{"compound": "amorphous InGaZnO4 of low density (5.24 g/cm³)", "system": "Zn atom (bonded to 4 O; 2.14 Å from the defect) at an O vacancy (charge +2; the missing O was bonded to 1 In, 1 Ga and 1 Zn; nearest metals In at 1.8 Å, Zn at 2.1 Å, Ga at 2.5 Å, Zn at 2.8 Å and Zn at 3.1 Å)", "method": "r²SCAN", "remark": "such values missed their lab check; a learned potential made the glass; includes a lasting rearrangement of the glass", "quadrupole coupling C_Q of ⁶⁷Zn [MHz]": 36.6, "field-gradient asymmetry η": 0.45}
{"compound": "In-Ga-Zn oxide (amorphous, 1:1:2 metal atomic ratio)", "system": "Zn atom (bonded to 4 O; 3.76 Å from the defect) at interstitial H (charge +1; as a hydroxyl; nearest metals Ga at 2.4 Å, Zn at 2.5 Å, Zn at 2.6 Å, Zn at 2.8 Å and Ga at 2.9 Å)", "method": "r²SCAN", "remark": "such values missed their lab check; a learned potential made the glass", "quadrupole coupling C_Q of ⁶⁷Zn [MHz]": -23.8, "field-gradient asymmetry η": 0.35}
{"compound": "a-In-Zn-O (cation ratio In:Zn = 1:1)", "system": "Zn atom (bonded to 4 O; 2.49 Å from the defect) at interstitial H (charge +1; as a hydroxyl; nearest metals Zn at 2.5 Å, Zn at 2.5 Å, In at 2.8 Å, In at 2.9 Å and In at 3.1 Å)", "method": "LAK on r2SCAN geometries", "remark": "such values missed their lab check; a learned potential made the glass", "quadrupole coupling C_Q of ⁶⁷Zn [MHz]": 20.7}
{"compound": "amorphous In-Ga-Zn oxide (In:Ga:Zn = 2:3:1)", "system": "Zn atom (bonded to 5 O; to 6 O without the defect; 2.47 Å from the defect) at interstitial H (charge +1; as a hydroxyl; nearest metals Ga at 2.4 Å, In at 2.4 Å, Zn at 2.5 Å, Ga at 2.6 Å and Ga at 2.9 Å)", "method": "HSE06 on r2SCAN geometries", "remark": "such values missed their lab check; a learned potential made the glass", "quadrupole coupling C_Q of ⁶⁷Zn [MHz]": -19.3}
{"compound": "In-Ga-Zn oxide (amorphous, 1:3:6 metal atomic ratio)", "system": "Zn atom (bonded to 4 O; 3.94 Å from the defect) at interstitial H (charge +1; as a hydroxyl; nearest metals Ga at 2.4 Å, In at 2.6 Å, In at 2.6 Å, Zn at 2.7 Å and Zn at 2.9 Å)", "method": "LAK on r2SCAN geometries", "remark": "such values missed their lab check; a learned potential made the glass", "quadrupole coupling C_Q of ⁶⁷Zn [MHz]": 16.0}
{"compound": "In-Ga-Zn oxide (amorphous, 4:1:1 metal atomic ratio)", "system": "Zn atom (bonded to 4 O at 1.94 to 2.08 Å), defect-free quenched configuration #3", "method": "HSE06 on r2SCAN geometries", "remark": "such values missed their lab check; a learned potential made the glass", "quadrupole coupling C_Q of ⁶⁷Zn [MHz]": 14.9}
{"compound": "In-Ga-Zn oxide (amorphous, 2:1:1 metal atomic ratio)", "system": "Zn atom (bonded to 4 O; 3.52 Å from the defect) at an O vacancy (charge 0; the missing O was bonded to 2 In, 1 Ga and 1 Zn; nearest metals Zn at 1.4 Å, In at 2.3 Å, In at 2.4 Å, Ga at 2.4 Å and Zn at 3.5 Å)", "method": "HSE06 on r2SCAN geometries", "remark": "such values missed their lab check; a learned potential made the glass; it may ionize in a larger cell", "quadrupole coupling C_Q of ⁶⁷Zn [MHz]": -22.2}
{"compound": "In-Ga-Zn oxide (amorphous, 1:1:4 metal atomic ratio)", "system": "Zn atom (bonded to 4 O at 1.93 to 2.01 Å) (the lower in coupling of 2 such), defect-free quenched configuration #1", "method": "r2SCAN with semicore states", "remark": "such values missed their lab check; a learned potential made the glass", "quadrupole coupling C_Q of ⁶⁷Zn [MHz]": -19.1}
{"compound": "amorphous In-Zn oxide (In:Zn = 1:2)", "system": "Zn atom (neighbours O at 1.95, 2.00, 2.04 and 2.10 Å; nearest metal Zn at 2.79 Å; 2.59 Å from the defect) at interstitial H (charge +1; as a hydroxyl; nearest metals Zn at 2.4 Å, Zn at 2.6 Å, Zn at 2.6 Å, Zn at 2.6 Å and Zn at 2.7 Å)", "method": "LAK on r2SCAN geometries", "remark": "such values missed their lab check; a learned potential made the glass; the structure isn't a minimum in HSE06; the sign means little, as η is near 1", "quadrupole coupling C_Q of ⁶⁷Zn [MHz]": 18.9, "field-gradient asymmetry η": 0.93}
{"compound": "a-Ga-Zn-O (cation ratio Ga:Zn = 1:5)", "system": "Zn atom (bonded to 4 O and 1 H; to 4 O without the defect; 1.96 Å from the defect) at interstitial H (charge -1; as H on metal; nearest metals Ga at 1.6 Å, Zn at 2.0 Å, Zn at 2.8 Å, Zn at 2.9 Å and Zn at 3.1 Å)", "method": "r²SCAN", "remark": "such values missed their lab check; a learned potential made the glass; usually not the lowest form at this charge; includes a lasting rearrangement of the glass", "quadrupole coupling C_Q of ⁶⁷Zn [MHz]": 19.7, "field-gradient asymmetry η": 0.86}
{"compound": "amorphous In-Ga-Zn oxide (In:Ga:Zn = 3:1:2)", "system": "Zn atom (bonded to 5 O at 1.94 to 2.39 Å), defect-free, quenched sample 1", "method": "LAK on r2SCAN geometries", "remark": "such values missed their lab check; a learned potential made the glass", "quadrupole coupling C_Q of ⁶⁷Zn [MHz]": -14.8}
{"compound": "In-Ga-Zn oxide (amorphous, 5:1:3 metal atomic ratio)", "system": "Zn atom (bonded to 5 O at 1.91 to 2.24 Å), defect-free quenched configuration #2", "method": "r²SCAN", "remark": "such values missed their lab check; a learned potential made the glass", "quadrupole coupling C_Q of ⁶⁷Zn [MHz]": 20.5, "field-gradient asymmetry η": 0.66}
{"compound": "a-Ga-Zn-O (cation ratio Ga:Zn = 2:1)", "system": "Zn atom (bonded to 3 O; 3.70 Å from the defect) at an O vacancy (charge +2; the missing O was bonded to 1 Ga and 2 Zn; nearest metals Ga at 1.9 Å, Zn at 2.9 Å, Ga at 2.9 Å, Zn at 3.0 Å and Zn at 3.1 Å)", "method": "r²SCAN", "remark": "such values missed their lab check; a learned potential made the glass", "quadrupole coupling C_Q of ⁶⁷Zn [MHz]": 58.2, "field-gradient asymmetry η": 0.18}
{"compound": "In-Ga-Zn oxide (amorphous, 2:1:3 metal atomic ratio)", "system": "Zn atom (bonded to 4 O; to 5 O without the defect; 2.34 Å from the defect) at interstitial H (charge +1; as a hydroxyl; nearest metals Zn at 2.3 Å, Zn at 2.3 Å, Zn at 2.7 Å, Zn at 2.7 Å and Ga at 2.8 Å)", "method": "LAK on r2SCAN geometries", "remark": "such values missed their lab check; a learned potential made the glass", "quadrupole coupling C_Q of ⁶⁷Zn [MHz]": 23.3}
{"compound": "amorphous In-Ga-Zn oxide (In:Ga:Zn = 1:3:2)", "system": "Zn atom (bonded to 4 O; 2.79 Å from the defect) at interstitial H (charge +1; as a hydroxyl; nearest metals Zn at 2.5 Å, In at 2.7 Å, Zn at 2.8 Å, Ga at 3.0 Å and Zn at 3.0 Å)", "method": "HSE06 on r2SCAN geometries", "remark": "such values missed their lab check; a learned potential made the glass", "quadrupole coupling C_Q of ⁶⁷Zn [MHz]": -22.8}
{"compound": "In-Ga-Zn oxide (amorphous, 4:2:3 metal atomic ratio)", "system": "Zn atom (bonded to 4 O; 2.37 Å from the defect) at interstitial H (charge +1; as a hydroxyl; nearest metals Zn at 2.4 Å, In at 2.4 Å, In at 2.7 Å, In at 2.8 Å and In at 3.0 Å)", "method": "HSE06 on r2SCAN geometries", "remark": "such values missed their lab check; a learned potential made the glass", "quadrupole coupling C_Q of ⁶⁷Zn [MHz]": 28.7}